| Crystal | Symmetry | System | Functional | Result |
|---|---|---|---|---|
| calcite lutetium borate | R-3c, #167 | (0001) biaxial strain, ε = +1% | CHGNet 0.3.0 (machine-learned potential) | strain energy E<sub>s</sub> 1.688 meV atom⁻¹; mean in-plane stress σ<sub>∥</sub> (positive = tensile) 2.421 GPa |
| Sn<sub>2</sub>Ge<sub>5</sub>Si | I-42m, #121 | (001) biaxial strain, ε = +1% | GFN1-xTB (tight binding) | strain energy E<sub>s</sub> 1.336 meV atom⁻¹; mean in-plane stress σ<sub>∥</sub> (positive = tensile) 0.847 GPa |
| MnZrO3 | R-3 | +1.6% uniaxial strain along [1-100], other dimensions held | PET-OMat-S (machine-learned potential) | strain energy E<sub>s</sub> 2.572 meV atom⁻¹; uniaxial stress (tension positive) 4.017 GPa |
| beta-NiMn | - | (001) biaxial strain, ε = +1% | PET-OMat-S (machine-learned potential) | strain energy E<sub>s</sub> 0.851 meV atom⁻¹; mean in-plane stress σ<sub>∥</sub> (positive = tensile) 1.124 GPa |